First-principles data

Task: estimate the r2SCAN result for LaFe2Al8 [Pbam].
Answer: D(EF) 0.25 per eV per atom

Q: What does r2SCAN give for Pd3PtSe4 [P4_2/m, tetragonal]?
A: The D(EF) is 0.042 per eV per atom.

Task: estimate the r2SCAN result for Ti2Fe3 [I4/mmm].
Answer: D(EF) 0.65 per eV per atom

Q: What does r2SCAN give for Y2Ni3Ge [P6_3/mmc, hexagonal]?
A: The D(EF) is 0.53 per eV per atom.

Q: What does r2SCAN give for Mg4Ag5Ga2 [P2/m, monoclinic]?
A: The D(EF) is 0.26 per eV per atom.

Task: estimate the r2SCAN result for Sc6Cu2Al [Immm, orthorhombic].
Answer: D(EF) 0.80 per eV per atom

Q: What does r2SCAN give for Sr2Ni3AuSb4 [P-4m2, tetragonal]?
A: The D(EF) is 0.44 per eV per atom.

Q: What does r2SCAN give for Ti2PdSi2 [C2/m]?
A: The D(EF) is 0.55 per eV per atom.

Q: What does r2SCAN give for Pt4Cu3 [C2/m]?
A: The D(EF) is 0.63 per eV per atom.

Task: estimate the r2SCAN result for Nb3Ru5B2 [P4/mbm, tetragonal].
Answer: D(EF) 0.20 per eV per atom

Task: estimate the r2SCAN+rVV10 result for Rb2CdU2Se6 [C2/m].
Answer: D(EF) 0.24 per eV per atom

Q: What does r2SCAN give for Sr2TaNb4O9 [P4/mmm, tetragonal]?
A: The D(EF) is 0.14 per eV per atom.

Q: What does r2SCAN+rVV10 give for La6MnSb2 [P-62m]?
A: The D(EF) is 0.64 per eV per atom.

Task: estimate the r2SCAN result for MnNi6Ir2 [P-1, triclinic].
Answer: D(EF) 0.99 per eV per atom

Task: estimate the r2SCAN result for SrIn2Ga [Amm2, orthorhombic].
Answer: D(EF) 0.33 per eV per atom

Task: estimate the r2SCAN+U result for Ba2La2Cu2Fe2O11 [P4mm, tetragonal].
Answer: D(EF) 0.078 per eV per atom

Q: What does r2SCAN give for SrRhGeN [P4/nmm]?
A: The D(EF) is 0.12 per eV per atom.

Q: What does r2SCAN give for Y3ZrCu4 [P4/mmm, tetragonal]?
A: The D(EF) is 0.54 per eV per atom.

Q: What does r2SCAN+rVV10 give for CrTiTe4 [C2/m, monoclinic]?
A: The D(EF) is 0.35 per eV per atom.

Task: estimate the r2SCAN result for MnIr2Te6 [C2/m].
Answer: D(EF) 0.38 per eV per atom

Q: What does r2SCAN give for V4W3Rh [Pmmm, orthorhombic]?
A: The D(EF) is 0.63 per eV per atom.

Q: What does r2SCAN give for Hf3Ru4Sn [Pmmm, orthorhombic]?
A: The D(EF) is 0.063 per eV per atom.

Task: estimate the r2SCAN result for Cu4(PO4)3 [C2/c, monoclinic].
Answer: D(EF) 0.24 per eV per atom

Q: What does r2SCAN give for HfZrMnRh [F-43m, cubic]?
A: The D(EF) is 0.30 per eV per atom.